| formula | system | theory | remark | energy of the transition state relative to the neutral passivated site alone and NH3 in the gas [eV] |
|---|---|---|---|---|
| SiO2/Si(001) interface | Si dangling bond (backed by three Si, a model of the Pb1 centre) near the interface, 0.6 Å into the Si from interface 2, total charge 0, reaction: Si-H + NH3 → Si-NH2 + H2 | r2SCAN | one path at one site in one model; an end point may not be fully relaxed; more than one step, with one saddle converged; not checked against measurements | 1.74 |
| •Si≡C_3 centre near the polar-face 4H-SiC/SiO2 interface | 0.8 Å into the 4H-SiC from interface 1, the Si face, (0001), of 4H-SiC against SiO2, total charge 0, reaction: Si-H + NH3 → Si-NH2 + H2 | r2SCAN+rVV10 | one path at one site in one model; the bonds that change differ from those named; a higher saddle may be missing; not checked against measurements | 1.80 |